Computed values

compound; system; method; remark; result
β-ZrF4(100) with one ZrF4 adunit; ligand transfer F* + Si(CH3)3(NMe2) → NMe2* + SiF(CH3)3, which hands NMe2 to the added Zr atom (originally bonded to 6 F), 1.54 nm² supercell; HSE06-D3(BJ)//r2SCAN+rVV10; not checked against measurements; "initial-state adsorption energy E_ads (negative values indicate binding) -1.33 eV; energy of the separated products relative to the separated reactants -0.20 eV; energy of reaction from the isolated reactants to the adsorbed products, without desorption -1.16 eV; product desorption energy 0.96 eV; ΔE (separated reactants → separated products, most stable surface structure found) -0.33 eV"
(110) MgF2; ligand transfer F* + SnCl4 → Cl* + SnFCl3, which hands Cl to a top Mg atom (originally bonded to 5 F), 1.58 nm² supercell; r2SCAN+rVV10; not checked against measurements; "initial-state adsorption energy E_ads (negative values indicate binding) -1.40 eV; energy of reaction from the isolated reactants to the adsorbed products, without desorption -1.02 eV; ΔE (separated reactants → separated products, most stable surface structure found) 1.18 eV"
(2×1) Ge(100) with one hydrogen atom chemisorbed on each atom of the surface dimers; etch step (*Ge)2(*GeH)GeF + HF(g) → (*Ge)2GeF2 + *GeH2 (HF breaking the Ge-Ge dimer bond), cell area 1.28 nm²; r2SCAN+rVV10; not checked against measurements; binding energy of the reactant to the surface (negative if bound) -0.56 eV
fluorinated monoclinic ZrO2(-111) surface at a F coverage of 18.0 nm⁻²; ligand transfer F* + SiBr4 → Br* + SiFBr3, which hands Br to a top Zr atom (originally bonded to 5 F and 3 O), 1.33 nm² supercell; RPBE//r2SCAN+rVV10; "not checked against measurements; the starting site has a lower form; the surface is metastable, as it has a lower form"; "initial-state adsorption energy E_ads (negative values indicate binding) 0.39 eV; energy of reaction from the isolated reactants to the adsorbed products, without desorption 1.44 eV; ΔE (separated reactants → separated products, most stable surface structure found) 0.15 eV"
amorphous Al2O3 surface with an OH density of 7.2 nm⁻²; etch step *Al + *OH + HI(g) → *Al-I + H2O(g) (HI turning OH into H2O), 1.11 nm² supercell; rev-vdW-DF2//r2SCAN+rVV10; "not checked against measurements; one patch of a glass that a learned potential made; the surface is metastable, as it has a lower form"; "initial-state adsorption energy E_ads (negative values indicate binding) -0.42 eV; reaction energy from the separated reactants to the separated products, at the best site found -0.39 eV"
H-covered Si(110) surface, apart from the reacting sites; reaction SiH3CH3(g) → SiH3* + CH3* (dissociative adsorption) at two top atoms that face each other across a trough (bare Si and bare Si), 1.25 nm² supercell; rev-vdW-DF2//r2SCAN+rVV10; not checked against measurements; "binding energy before reaction (negative if bound) -0.25 eV; reaction energy relative to the separated reactants -2.21 eV"
unpassivated Al(111) surface; reaction GeH4 → GeH3* + H* (dissociative adsorption), 1.10 nm² supercell; r2SCAN+rVV10; not checked against measurements; "binding energy before reaction (negative if bound) -0.20 eV; reaction energy relative to the separated reactants -0.10 eV"
clean AlN(000-1)-(2×2) with Al adatoms; "reaction NH2N(CH3)2(g) → NH2* + N(CH3)2* (dissociative adsorption; NH2 goes to the N rest atom and N(CH3)2 to the Al adatom) at an adatom and the nearest rest atom (bare Al and bare N), 1.00 nm² supercell"; r2SCAN+rVV10; not checked against measurements; binding energy before reaction (negative if bound) -2.50 eV
α-cristobalite SiO2(101) slab with 4.9 single Si–OH groups per square nanometer of surface; reaction O-H* + Si(NMe2)4 → O-Si(NMe2)3* + HNMe2 (first ligand exchange), cell area 1.63 nm²; RPBE//r2SCAN+rVV10; not checked against measurements; "initial-state adsorption energy ΔE_ads (negative if energetically favourable) 0.37 eV; E_rxn (non-interacting reactants to non-interacting products) -0.54 eV; reaction energy from separated reactants to separated products at the most favorable site found -0.38 eV; E(adsorbed products before desorption) − E(separated reactants) -0.39 eV; desorption energy of the gas-phase product -0.14 eV"
diamond(111) with a full monolayer of H on the top C atoms, one each; etch step (*C)3CH + F(g) → (*C)3C• + HF(g) (F• taking H), 0.88 nm² supercell; RPBE//r2SCAN+rVV10; "not checked against measurements; its electronic state is in doubt; the gas has taken charge in one state, which semilocal DFT tends to put too low"; initial-state adsorption energy E_ads (negative values indicate binding) -1.67 eV
F-terminated 4H-SiC(0001), one F per top Si atom; etch step (*C)3SiF + F(g) → (*C)2SiF2 + *C• (F• breaking the Si-C back bond, from the Si side), 0.98 nm² supercell; r2SCAN+rVV10; "not checked against measurements; on the hexagonally stacked one of this polytype's two terraces"; "initial-state adsorption energy E_ads (negative values indicate binding) -0.08 eV; reaction energy from the separated reactants to the product -1.56 eV"
fluorinated monoclinic HfO2(-111) surface at a F coverage of 18.3 nm⁻²; ligand transfer F* + SnCl2 → Cl* + SnFCl, which hands Cl to a top Hf atom (originally bonded to 5 F and 3 O), 1.31 nm² supercell; HSE06-D3(BJ)//r2SCAN+rVV10; "not checked against measurements; the starting site has a lower form; the surface is metastable, as it has a lower form"; "initial-state adsorption energy E_ads (negative values indicate binding) -1.29 eV; ΔE (separated reactants → separated products, most stable surface structure found) 0.62 eV"
bare GaP(110); etch step HCl(g) → Cl (on 1 Ga) + H (on 1 P) (HCl splitting its H-Cl bond, starting over Ga and P), 1.25 nm² cell; ωB97M-V//r2SCAN+rVV10; not checked against measurements; "initial-state adsorption energy E_ads (negative values indicate binding) -0.37 eV; reaction energy from the separated reactants to the product -1.37 eV; ΔE of the same dissociation (separated reactants → most stable product found, not necessarily bonded as written) -1.59 eV"
fluorinated (10-10)-oriented wurtzite ZnO, fluorine areal density 11.9×10¹⁴ cm⁻²; ligand transfer F* + B(NMe2)3 → NMe2* + BF(NMe2)2, which hands NMe2 to a top Zn atom (originally bonded to 4 F and 1 O), 1.34 nm² supercell; RPBE//r2SCAN+rVV10; "not checked against measurements; its electronic state is in doubt; the surface is metastable, as it has a lower form"; initial-state adsorption energy E_ads (negative values indicate binding) 0.25 eV
bare Pt(111); "reaction Ru(dmbd)(CO)3 → C9H9O3Ru* + H* (dissociative adsorption; dmbd = 2,3-dimethylbutadiene), 1.07 nm² cell"; r2SCAN+rVV10; "not checked against measurements; a bond of the adsorbed molecule has already changed; its electronic state is in doubt"; binding energy before reaction (negative if bound) -2.94 eV
β-Si3N4(0001) terminated with 6.0 NH2 and 6.0 NH groups per nm²; reaction N-H* + Ta(OEt)5 → N-Ta(OEt)4* + EtOH (first ligand exchange), cell area 1.50 nm²; rev-vdW-DF2//r2SCAN+rVV10; not checked against measurements; "initial-state adsorption energy ΔE_ads (negative if energetically favourable) -1.21 eV; E_rxn (non-interacting reactants to non-interacting products) -0.10 eV; E(adsorbed products before desorption) − E(separated reactants) -0.57 eV; desorption energy of the gas-phase product 0.46 eV"
(100) HfF4; ligand transfer F* + WCl6 → Cl* + WFCl5, which hands Cl to a top Hf atom (originally bonded to 6 F), 1.52 nm² supercell; r2SCAN+rVV10; not checked against measurements; "initial-state adsorption energy E_ads (negative values indicate binding) -0.90 eV; energy of the separated products relative to the separated reactants -0.02 eV; energy of reaction from the isolated reactants to the adsorbed products, without desorption -0.89 eV; product desorption energy 0.86 eV"
InAs(110) clean surface; reaction NH3 → NH2* + H* (dissociative adsorption), 1.57 nm² supercell; rev-vdW-DF2//r2SCAN+rVV10; not checked against measurements; "binding energy before reaction (negative if bound) -0.99 eV; reaction energy relative to the separated reactants 0.63 eV; reaction energy for the lowest-energy site found, from separated reactants to product 0.30 eV"
H-passivated In0.5Ga0.5P(001) 2×2 surface; "reaction Zn(C2H5)2(g) + H* → ZnC2H5* + C2H6(g) (exchange with a surface group; the molecule's C atom bonds to the surface group's H atom, and the rest of the molecule stays on the surface) at a surface P atom, every dimer carrying one H, 1.28 nm² lateral cell"; HSE06-D3(BJ)//r2SCAN+rVV10; "not checked against measurements; one random arrangement of the alloy"; "initial-state adsorption energy ΔE_ads (negative if energetically favourable) -0.89 eV; E_rxn (non-interacting reactants to non-interacting products) -1.30 eV; E(adsorbed products before desorption) − E(separated reactants) -1.58 eV; desorption energy of the gas-phase product 0.28 eV"
Si0.5Ge0.5(100) 2×1 with a single Cl bonded to each dimer atom; etch step (*GeCl)(*Si)2SiCl + H(g) → Si-H-Si, with the radical bridging the two atoms whose bond has parted (H• breaking the Si-Si back bond), Si site with starting neighbours Cl 2.05 Å, Si 2.35 Å, Si 2.36 Å, Ge 2.47 Å, cell area 1.22 nm²; rev-vdW-DF2//r2SCAN+rVV10; "not checked against measurements; one random arrangement of the alloy"; initial-state adsorption energy E_ads (negative values indicate binding) -0.06 eV
clean GaN(0001)-(2×2) with Ga adatoms; "reaction SiH2Cl2(g) → SiH2Cl* + Cl* (dissociative adsorption; SiH2Cl goes to the Ga adatom and Cl to the Ga rest atom) at an adatom and the nearest rest atom (bare Ga and bare Ga), 1.05 nm² supercell"; HSE06-D3(BJ)//r2SCAN+rVV10; not checked against measurements; "binding energy before reaction (negative if bound) -0.84 eV; reaction energy for the lowest-energy site found, from separated reactants to product -2.47 eV"
clean (001) facet of m-WO3; etch step Cl2(g) → Cl (on 1 O) + Cl (on 1 W) (Cl2 breaking its Cl-Cl bond), 1.08 nm² supercell; HSE06-D3(BJ)//r2SCAN+rVV10; not checked against measurements; "initial-state adsorption energy E_ads (negative values indicate binding) -0.49 eV; reaction energy from the separated reactants to the product 0.76 eV"
InSb (110) surface, otherwise clean; "reaction H2(g) + CH3* → H* + CH4(g) (exchange with a surface group; the molecule's H atom bonds to the surface group's C atom, and the rest of the molecule stays on the surface) at a surface In atom, neighbouring Sb atom carrying H, lateral cell area 1.80 nm²"; r2SCAN+rVV10; not checked against measurements; "binding energy before reaction (negative if bound) -0.08 eV; reaction energy with both reactants and products at infinite separation -0.15 eV; energy of reaction from isolated reactants to adsorbed products, before any product desorbs -0.36 eV; desorption energy of the gaseous product 0.21 eV"
otherwise H-terminated Ge(001)-(2×1); "reaction Si3H8(g) → Si2H5* + SiH3* (dissociative adsorption; Si2H5 goes to the Ge atom and SiH3 to the Sn atom) at the two atoms of one dimer (bare Ge and bare Sn), 2.56 nm² supercell"; HSE06-D3(BJ)//r2SCAN+rVV10; not checked against measurements; "binding energy before reaction (negative if bound) -0.80 eV; reaction energy for the lowest-energy site found, from separated reactants to product -2.21 eV"
(111) BaF2; ligand transfer F* + BCl3 → Cl* + BFCl2, which hands Cl to a top Ba atom (originally bonded to 7 F), 1.48 nm² supercell; rev-vdW-DF2//r2SCAN+rVV10; not checked against measurements; "initial-state adsorption energy E_ads (negative values indicate binding) -1.40 eV; energy of the separated products relative to the separated reactants -0.77 eV; energy of reaction from the isolated reactants to the adsorbed products, without desorption -1.05 eV; product desorption energy 0.28 eV"
unpassivated Ti(0001) surface; reaction WF6 → WF5* + F* (dissociative adsorption), 1.19 nm² supercell; r2SCAN+rVV10; "not checked against measurements; may bind too weakly, as it quenches the slab's magnetism in r2SCAN+rVV10; r2SCAN+rVV10's magnetism here may be an artefact"; binding energy before reaction (negative if bound) -2.56 eV
bare (001) surface of β-Mo2N; "etch step *Mo + *NH2 + HF(g) → *Mo-F + NH3(g) (HF turning NH2 into NH3; once the site has reacted with 2 HF), 1.44 nm² supercell"; RPBE//r2SCAN+rVV10; "not checked against measurements; its electronic state is in doubt; r2SCAN+rVV10's magnetism here may be an artefact; the surface is metastable, as it has a lower form"; "initial-state adsorption energy E_ads (negative values indicate binding) -0.33 eV; energy of the separated products relative to the separated reactants 0.11 eV; reaction energy from the separated reactants to the separated products, at the best site found -0.17 eV; energy of reaction from the isolated reactants to the adsorbed products, without desorption -1.02 eV"
OH-terminated amorphous InGaZnO4 (6.9 OH nm⁻²); reaction O-H* + SnMe(NMe2)3 → O-SnMe(NMe2)2* + HNMe2 (first ligand exchange), cell area 1.16 nm²; RPBE//r2SCAN+rVV10; "not checked against measurements; one patch of a glass that a learned potential made"; "initial-state adsorption energy ΔE_ads (negative if energetically favourable) 0.18 eV; E_rxn (non-interacting reactants to non-interacting products) -0.75 eV; E(adsorbed products before desorption) − E(separated reactants) -0.67 eV; desorption energy of the gas-phase product -0.07 eV"
(110) NiF2; ligand transfer F* + AlCl(CH3)2 → Cl* + AlF(CH3)2, which hands Cl to a top Ni atom (originally bonded to 5 F), 1.20 nm² supercell; HSE06-D3(BJ)//r2SCAN+rVV10; not checked against measurements; initial-state adsorption energy E_ads (negative values indicate binding) -2.03 eV
hydroxylated h-La2O3(0001) with 10.0 OH/nm²; "reaction O-AlMe(OiPr)* + H2O → O-Al(OH)(OiPr)* + CH4 (co-reactant's ligand exchange; following O-H* + AlMe2(OiPr) → O-AlMe(OiPr)* + CH4; the grafted Al is bonded to one O and one OH of the surface), 1.20 nm² supercell"; rev-vdW-DF2//r2SCAN+rVV10; not checked against measurements; "binding energy before reaction (negative if bound) -0.69 eV; reaction energy with both reactants and products at infinite separation -1.56 eV; energy of reaction from isolated reactants to adsorbed products, before any product desorbs -1.73 eV; desorption energy of the gaseous product 0.17 eV"
unpassivated Ni(111) surface; reaction AlMe3 → AlMe2* + Me* (dissociative adsorption), 0.83 nm² supercell; r2SCAN+rVV10; not checked against measurements; "binding energy before reaction (negative if bound) -1.73 eV; reaction energy relative to the separated reactants -2.07 eV"
unpassivated clean Al0.5Ga0.5N(10-10) surface; "reaction Ga(CH3)3(g) → Ga(CH3)2* + CH3* (dissociative adsorption; Ga(CH3)2 goes to the N atom and CH3 to the Ga atom) at two bonded surface atoms (bare Ga and bare N), 1.27 nm² supercell"; r2SCAN+rVV10; "not checked against measurements; one random arrangement of the alloy"; "binding energy before reaction (negative if bound) -2.00 eV; reaction energy relative to the separated reactants -2.71 eV"